CoMnP2 in Pmc2_1, no. 26 by DFT-r2SCAN -> nearest-neighbour bond length d(Co–P) 2.19 angstrom, nearest-neighbour bond length d(Mn–P) 2.26 angstrom